Simulation summary

When Li substituting for Cu in La2Pd3CuAl4 (P-4m2) (1 in 4) is calculated with r²SCAN, the substitution energy is 0.2 eV.
When an iridium-for-cobalt substitution (3-fold site) in Rb5Co2O4 (rubidium cobalt oxide) (P-1) (1-in-8 replacement) is calculated with r²SCAN+rVV10 (remark: doubtful: it includes the strain energy of another functional's geometry), the substitution energy is 1.8 eV.